crystal & symmetry & functional & remark & result \\
\hline
TeO2F2 & P4/mmm, tetragonal & r²SCAN+rVV10 & - & linear pressure coefficient of E_g -7.6 meV/GPa; calculated band gap volume deformation potential 0.14 eV; calculated hydrostatic deformation potential of the lowest direct gap (dE/d ln V) -0.14 eV; inverse volume compressibility 18.2 GPa \\
HgK2GeSe4 & I-42m, tetragonal & r²SCAN+rVV10 & - & linear pressure coefficient of E_g -50.2 meV/GPa; calculated band gap volume deformation potential 1.32 eV; calculated hydrostatic deformation potential of the lowest direct gap (dE/d ln V) 1.75 eV; inverse volume compressibility 26.4 GPa \\
InCuGeS4 & I-4, tetragonal & r2SCAN & - & linear pressure coefficient of E_g 60.6 meV/GPa; calculated band gap volume deformation potential -2.62 eV; calculated hydrostatic deformation potential of the lowest direct gap (dE/d ln V) -2.62 eV; inverse volume compressibility 43.3 GPa \\
SmPtF7 & P21/c & r2SCAN & 4f levels left out & linear pressure coefficient of E_g 24.9 meV/GPa; calculated band gap volume deformation potential -1.24 eV; calculated hydrostatic deformation potential of the lowest direct gap (dE/d ln V) -1.57 eV; inverse volume compressibility 49.7 GPa \\
Sr2OI2 & Ibam, orthorhombic & r²SCAN+rVV10 & - & linear pressure coefficient of E_g -143 meV/GPa; calculated band gap volume deformation potential 4.13 eV; calculated hydrostatic deformation potential of the lowest direct gap (dE/d ln V) 4.02 eV; inverse volume compressibility 28.9 GPa \\
Ag3K2CsSb2 & R-3m, rhombohedral & r²SCAN+rVV10 & - & linear pressure coefficient of E_g -121 meV/GPa; calculated band gap volume deformation potential 2.82 eV; calculated hydrostatic deformation potential of the lowest direct gap (dE/d ln V) 2.82 eV; inverse volume compressibility 23.4 GPa \\
Nb4SrO11 & P6_322, hexagonal & r2SCAN & - & linear pressure coefficient of E_g 19.2 meV/GPa; calculated band gap volume deformation potential -3.34 eV; calculated hydrostatic deformation potential of the lowest direct gap (dE/d ln V) -3.32 eV; inverse volume compressibility 173 GPa \\
Mg2ZnSe2S & Cmc21 & r2SCAN & - & linear pressure coefficient of E_g 80.5 meV/GPa; calculated band gap volume deformation potential -4.64 eV; calculated hydrostatic deformation potential of the lowest direct gap (dE/d ln V) -4.64 eV; inverse volume compressibility 57.6 GPa \\
IrSrSbO6 & P-31c, trigonal & r2SCAN & - & linear pressure coefficient of E_g -1.8 meV/GPa; calculated band gap volume deformation potential 0.16 eV; calculated hydrostatic deformation potential of the lowest direct gap (dE/d ln V) 0.07 eV; log-log slope of magnetic moment versus volume 0.09; inverse volume compressibility 90.6 GPa \\
CuLa2AsS5 & Cmc2_1, orthorhombic & r2SCAN & - & linear pressure coefficient of E_g -19.1 meV/GPa; calculated band gap volume deformation potential 1.22 eV; calculated hydrostatic deformation potential of the lowest direct gap (dE/d ln V) 2.29 eV; inverse volume compressibility 63.9 GPa \\
ZnMgTe2 & Pmc2_1, orthorhombic & r²SCAN+rVV10 & - & linear pressure coefficient of E_g 69.0 meV/GPa; calculated band gap volume deformation potential -3.07 eV; calculated hydrostatic deformation potential of the lowest direct gap (dE/d ln V) -3.07 eV; inverse volume compressibility 44.4 GPa \\
RbCuPdSe5 & P21/m & r2SCAN & - & linear pressure coefficient of E_g -1.4 meV/GPa; calculated band gap volume deformation potential 0.03 eV; calculated hydrostatic deformation potential of the lowest direct gap (dE/d ln V) -0.25 eV; inverse volume compressibility 24.6 GPa \\
BaSbAsO6 & P312 & r2SCAN & - & linear pressure coefficient of E_g 55.7 meV/GPa; calculated band gap volume deformation potential -5.58 eV; calculated hydrostatic deformation potential of the lowest direct gap (dE/d ln V) -5.92 eV; inverse volume compressibility 100 GPa \\
LiFeMoO4Cl & P21/m & r²SCAN+U & - & linear pressure coefficient of E_g -62.0 meV/GPa; calculated band gap volume deformation potential 3.40 eV; calculated hydrostatic deformation potential of the lowest direct gap (dE/d ln V) 3.37 eV; log-log slope of magnetic moment versus volume 0.06; inverse volume compressibility 54.8 GPa \\
GaAg2BSe4 & I-4, tetragonal & r2SCAN & - & linear pressure coefficient of E_g 68.9 meV/GPa; calculated band gap volume deformation potential -4.57 eV; calculated hydrostatic deformation potential of the lowest direct gap (dE/d ln V) -4.05 eV; inverse volume compressibility 66.3 GPa \\
NiZnMg14O16 & Pmmm, orthorhombic & r²SCAN+U & - & linear pressure coefficient of E_g 6.5 meV/GPa; calculated band gap volume deformation potential -1.11 eV; log-log slope of magnetic moment versus volume 0.02; inverse volume compressibility 171 GPa \\
Ba3P2 & Ia-3, cubic & r²SCAN+rVV10 & - & linear pressure coefficient of E_g -4.9 meV/GPa; calculated band gap volume deformation potential 0.14 eV; calculated hydrostatic deformation potential of the lowest direct gap (dE/d ln V) 0.14 eV; inverse volume compressibility 28.4 GPa \\
Al9Fe2Si4O24 & C2/m, monoclinic & r²SCAN+U & - & linear pressure coefficient of E_g 0.0 meV/GPa; calculated band gap volume deformation potential 0.01 eV; calculated hydrostatic deformation potential of the lowest direct gap (dE/d ln V) -0.01 eV; log-log slope of magnetic moment versus volume 0.02; inverse volume compressibility 197 GPa \\
Fe2V4O13 & P21/c & r²SCAN+U & - & linear pressure coefficient of E_g 12.5 meV/GPa; calculated band gap volume deformation potential -0.45 eV; log-log slope of magnetic moment versus volume 0.01; inverse volume compressibility 35.9 GPa \\
RuBaO3 & P3m1, trigonal & r2SCAN & - & linear pressure coefficient of E_g -18.7 meV/GPa; calculated band gap volume deformation potential 1.31 eV; calculated hydrostatic deformation potential of the lowest direct gap (dE/d ln V) 0.54 eV; log-log slope of magnetic moment versus volume 0.78; inverse volume compressibility 70.3 GPa \\
Sc6RhO12 & R-3 & r2SCAN & - & linear pressure coefficient of E_g 4.0 meV/GPa; calculated band gap volume deformation potential -0.69 eV; log-log slope of magnetic moment versus volume 0.22; inverse volume compressibility 174 GPa \\
GeSbSe & C2/m, monoclinic & r²SCAN+rVV10 & - & linear pressure coefficient of E_g -124 meV/GPa; calculated band gap volume deformation potential 2.90 eV; calculated hydrostatic deformation potential of the lowest direct gap (dE/d ln V) 0.16 eV; inverse volume compressibility 23.4 GPa \\
MoNbO4 & Cmmm, orthorhombic & r²SCAN+U & - & linear pressure coefficient of E_g -17.4 meV/GPa; calculated band gap volume deformation potential 3.80 eV; calculated hydrostatic deformation potential of the lowest direct gap (dE/d ln V) 3.47 eV; log-log slope of magnetic moment versus volume 0.32; inverse volume compressibility 218 GPa \\
CrMgY2O6 & P-1, triclinic & r²SCAN+U & - & linear pressure coefficient of E_g -2.4 meV/GPa; calculated band gap volume deformation potential 0.38 eV; calculated hydrostatic deformation potential of the lowest direct gap (dE/d ln V) 0.36 eV; log-log slope of magnetic moment versus volume 0.35; inverse volume compressibility 161 GPa \\